Simulation summary

Compound; Symmetry; Theory; Absorptive part of the interband relative permittivity at 0.5 eV; Absorptive part of the interband relative permittivity at 0.75 eV; Absorptive part of the interband relative permittivity at 1 eV; Absorptive part of the interband relative permittivity at 1.25 eV; Absorptive part of the interband relative permittivity at 1.5 eV; Absorptive part of the interband relative permittivity at 2 eV
tetragonal Co₅Ni₄; I4/mmm, no. 139; r2SCAN; 95; 53; 34; 27; 26; 19
tetragonal BaSr₂BiN; P4/mmm, no. 123; r2SCAN+rVV10; 0.98; 1.0; 1.1; 2.4; 4.0; 6.1